Simulation summary

Compound  Space group  System  Theory  Remark  Magnetic moment [μB/atom]
Ti5Cu4Al  P4/mmm  on the lattice of Ti5Ru4Al  BLYP  -  0.26
Cr4Cu2CN  Pmm2  -  DFT-r2SCAN  doubtful  0.10
CdCoF5  Immm  -  DFT-HSE06  doubtful: two programs disagree under PBEsol  0.57
HfFe5  F-43m  +2% biaxial strain in the (001) plane  DFT-PBEsol  -  1.71
Y2Ir2Co  Immm  -  DFT-PBEsol  -  0.22
NaAgMnTe2  Cm  at 1.5 GPa  DFT-PBEsol  -  0.00
FePb4  P4/mcc  -  DFT-PBEsol  -  0.36
Sr2FeIr4Ge3  P-4m2  on the lattice of Ca2FeIr4Ge3  DFT-PBEsol  -  0.31
Ti2Nb2CrN5  R-3m  R-3m order with 29% unlike pairs  DFT-HSE06  -  0.25
WCo2Al  Fm-3m  on the lattice of TaCo2Al  DFT-PBEsol  -  0.48
CuOF  Pna21  -  r2SCAN+D3(BJ)  -  0.17
Ti2FeCoSb2  R3m  -  DFT (LDA)  -  0.15